DFT results

[SOGGA] cubic ordered Ta0.5Nb0.5 (space group Fd-3m, no. 227), Ti atom occupying a Nb lattice site, 1 in 16: ΔE_sub = 0.09 eV
[r²SCAN] cubic SnF3 (space group Fm-3m, no. 225), Pb atom occupying a Sn lattice site (site 2 of 2), 1 in 8 (remark: doubtful: it includes the strain energy of another functional's geometry): ΔE_sub = -0.79 eV
[GGA-PBEsol] tetragonal Cu3PS4 (space group I-42m, no. 121), Ge atom occupying a P lattice site, 1 in 4: ΔE_sub = -0.30 eV
[LDA] hexagonal Ni2Ge (space group P-62m, no. 189), As atom occupying a Ge lattice site (site 1 of 2), 1 in 9 (remark: doubtful: it includes the strain energy of another functional's geometry): ΔE_sub = -0.04 eV